At the ωB97X-D3(BJ) level, gaseous Mo(CH3N(CH3)NH)Cp(CO)2 shows a magnitude of the dipole moment of 4.00 D.

According to LDA on r2SCAN+rVV10 geometries, an unsupported 8-cation-layer (101) slab cleaved from ferroelectric o-Hf0.5Zr0.5O2 (Pca21) (polar axis c, Hf and Zr in alternate planes, with 1 × (O replaced by N on the positive face and H⁺ added on the negative face) per 37 Å² cell) (remark: not checked against measurements; sensitive to the arrangement of H) has a vacuum level offset ΔE_vac (positive polar face minus negative polar face) of 0.69 eV.

At the RPBE ΔSCF on r2SCAN+rVV10 geometries level, a C atom (bonded to 3 H and N; one of 8 alike) of intact adsorbed Sn(NMe2)4 on bare NiSi(010), in the setting Pnma, whose b is the shortest axis (coverage 0.44 per nm²) (remark: not checked against measurements; the thin slab distorts; the surface is metastable, as it has a lower form; at best metastable, as a reacted form is lower; a charge-transfer final state, so the main line may lie higher) shows a work-function-corrected C 1s binding energy shift (adsorbate-free surface Φ added) from C bonded to 3 H and N in tetrakis(dimethylamido)tin(IV) vapour of -1.13 eV.

At the r2SCAN with HSE06 band edges level, the point defect Ta_i in sphalerite (zinc sulfide) (remark: a lower state may be missing) shows a zero-phonon line for hole capture in charge state +1 of 2.22 eV, a reorganization energy for hole capture by the q = +1 defect of 0.60 eV, an average phonon energy ⟨ħω⟩ for hole trapping at a defect of charge +1 of 26 meV, a Huang–Rhys factor S (lower bound, hole capture, q = +1) of 23.2, a classical activation barrier to radiationless hole capture at a centre of charge +1 of 1.08 eV and a free-to-bound emission linewidth at room temperature (hole capture in charge state +1) of 0.43 eV.